Computed values

According to MACE-MPA-0 (machine-learned potential), Bi2Ag2PbCa (Cm, no. 8) (remark: doubtful: the cell and its end members may not have kept one structure) has an enthalpy of mixing ΔH_mix from the P63mc end members CaAgBi and PbAgBi of 16.39 meV atom⁻¹.